Simulation summary

compound; symmetry; measured; method; theoretical band gap [eV]
Cs2NaYH3F3; R-3m; -; hybrid DFT (HSE06); 4.18
MnZn6In16PbSn8Sb32; P-42m; -; hybrid DFT (HSE06); 0.00
CoFeN2; I-42d; -; DFT (r2SCAN); 0.00
KCuSnSe3; C2/c; band gap 1.04 eV; hybrid DFT (HSE06); 0.90